Calculated properties

silylation channel of the gas-phase WBr5 + SiH4 reaction leading to W(SiH3)Br4 + HBr by transition-state theory with Eckart tunneling on r²SCAN-D4//ωB97X-D3(BJ) (remark: not checked against measurements; a structure keeps a stray imaginary mode; strong spin-orbit coupling is left out) → log10 of the high-pressure-limit rate constant (cm³ molecule⁻¹ s⁻¹) at 100 °C -26.7, log10 of the high-pressure-limit rate constant (cm³ molecule⁻¹ s⁻¹) at 200 °C -23.8, log10 of the high-pressure-limit rate constant (cm³ molecule⁻¹ s⁻¹) at 300 °C -21.9, log10 of the high-pressure-limit rate constant (cm³ molecule⁻¹ s⁻¹) at 400 °C -20.5
the gas-phase protolysis HfI4 + HCl → HfClI3 + HI by transition-state theory with Eckart tunneling on r²SCAN-D4//ωB97X-D3(BJ) (remark: the same calculation in ωB97M-V missed its lab check on rates) → log10 of the high-pressure-limit rate constant (cm³ molecule⁻¹ s⁻¹) at 100 °C -14.5, log10 of the high-pressure-limit rate constant (cm³ molecule⁻¹ s⁻¹) at 200 °C -14.0, log10 of the high-pressure-limit rate constant (cm³ molecule⁻¹ s⁻¹) at 300 °C -13.7, log10 of the high-pressure-limit rate constant (cm³ molecule⁻¹ s⁻¹) at 400 °C -13.4
protonolysis channel of the gas-phase TaCl5 + (CH3)3CNH2 reaction leading to Ta((CH3)3CNH)Cl4 + HCl by transition-state theory with Eckart tunneling on PW6B95-D3(BJ)//ωB97X-D3(BJ) (remark: the same calculation in ωB97M-V missed its lab check on rates) → log10 of the high-pressure-limit rate constant (cm³ molecule⁻¹ s⁻¹) at 100 °C -19.7, log10 of the high-pressure-limit rate constant (cm³ molecule⁻¹ s⁻¹) at 200 °C -18.7, log10 of the high-pressure-limit rate constant (cm³ molecule⁻¹ s⁻¹) at 300 °C -18.1, log10 of the high-pressure-limit rate constant (cm³ molecule⁻¹ s⁻¹) at 400 °C -17.6
oxidative-addition pathway from Ir(acac)(CO)2 + CH3OH to IrH(CH3O)(acac)(CO)2 in the gas phase, acac: acetylacetonate by transition-state theory with Eckart tunneling on r²SCAN-D4//ωB97X-D3(BJ) (remark: the same calculation in ωB97M-V missed its lab check on rates; may be far slower at low pressure) → log10 of the high-pressure-limit rate constant (cm³ molecule⁻¹ s⁻¹) at 100 °C -33.8, log10 of the high-pressure-limit rate constant (cm³ molecule⁻¹ s⁻¹) at 200 °C -29.8, log10 of the high-pressure-limit rate constant (cm³ molecule⁻¹ s⁻¹) at 300 °C -27.1, log10 of the high-pressure-limit rate constant (cm³ molecule⁻¹ s⁻¹) at 400 °C -25.1